Calculated properties

Formula; Symmetry; Case; Theory; Result
Mg3ZnO4; Cmmm; (201) surface, ending in Mg3ZnO4 over Mg3ZnO4, from the bulk band edges; HSE06; ionisation energy 6.07 eV
RhPS; Pca21; (001) face, S termination above Rh, from the bulk band edges; HSE06; E_vac − E_CBM 3.63 eV